{"compound": "La2GaAl2Ge (lanthanum gallium aluminum germanide)", "space_group": "P-6m2, hexagonal", "method": "r2SCAN", "bulk modulus B0 [GPa]": 73}
{"compound": "AgAlTe2 (silver aluminum telluride)", "space_group": "Pmn21, orthorhombic", "method": "r²SCAN+rVV10", "bulk modulus B0 [GPa]": 45}
{"compound": "Ca2Ni5B4 (calcium nickel boride)", "space_group": "C2/m, monoclinic", "method": "r2SCAN", "bulk modulus B0 [GPa]": 139}
{"compound": "Y2Mn12P7 (yttrium manganese phosphide)", "space_group": "P-6, hexagonal", "method": "r2SCAN", "bulk modulus B0 [GPa]": 88}
{"compound": "SnI2 (tin iodide)", "space_group": "C2/m, monoclinic", "method": "r²SCAN+rVV10", "bulk modulus B0 [GPa]": 19}
{"compound": "BaSr3Sb2O", "space_group": "I4mm", "method": "r²SCAN+rVV10", "bulk modulus B0 [GPa]": 42}
{"compound": "ScCd2SbO6", "space_group": "R3, rhombohedral", "method": "r2SCAN", "bulk modulus B0 [GPa]": 168}
{"compound": "intermetallic SrMg4Sn3", "space_group": "P4/mmm, tetragonal", "method": "r2SCAN", "bulk modulus B0 [GPa]": 44}